We ran HSE06 on interstitial Cu (Cuᵢ) diffusion in polar orthorhombic hafnium(IV) oxide (charge state +2, unpaired electrons: 1) and found that its migration barrier (along [0 0 1]) is 2.00 eV.